DFT results

With PET-OMAD-S (machine-learned potential), we obtain for CdHg3Se2Te2 in Pm, #6 a formation enthalpy of -0.23 eV atom⁻¹.
With DFT-r2SCAN, we obtain for HfCrFe2 in P4/mmm, #123 a density of electronic states g(E) within roughly 0.2 eV on either side of the Fermi level of 0.875 states/eV per atom and a mean Fermi speed of 2.404 10⁵ m/s.
Calculations on MgZn5O6 in Cm (-1.2% biaxial strain in the (001) plane) with DFT-PBE yield a lattice constant a of 16.86 Å, a lattice parameter b of 3.254 Å, a c of 5.340 Å, a ρ of 5.069 g/cm^3, a mean nearest-neighbour (NN) spacing of 1.988 Å and a distance from zinc to the closest atom in its first coordination shell of 1.991 Å.
Calculations on Ge2V2Te5 in P3m1, #156 with HSEsol yield a maximum site-projected spin moment of 2.682 μB.